crystal, case, functional, remark, electron affinity [eV]
NbSe2Cl2, "sheet, -2% uniaxial strain in its plane, at right angles to a shortest lattice vector", GGA-PBEsol, -, 4.16
AlSe, "ultrathin sheet, +2% biaxial strain in its plane", DFT-LDA, -, 4.12
ordered GeS1.5Se0.5, "ultrathin sheet, on the lattice of Sn2S3Se", HSE, -, 5.81
Sb2SeS2, "ultrathin sheet, +1.5% biaxial strain in its plane", GGA-PBEsol, -, 4.47
SnGeS2Se2, sheet, HSEsol, -, 5.52
CdSnSeTe, "sheet, +2% biaxial strain in its plane", MS2, doubtful, 4.62
CdBr2, ultrathin sheet, DFT-LDA, -, 4.11
GaB3N2P2, ultrathin sheet, GGA-PBEsol, -, 3.67
As2Se3, "ultrathin sheet, +2.4% biaxial strain in its plane", rev-vdW-DF2, -, 4.95
ordered GeS0.5Se1.5, ultrathin sheet, GGA-PBEsol, doubtful, 5.85
ordered SnSe0.5Te0.5, "ultrathin sheet, +1% biaxial strain in its plane", HSE12s, -, 3.32
CdGe5O6, ultrathin sheet, r2SCAN+rVV10, doubtful, 3.53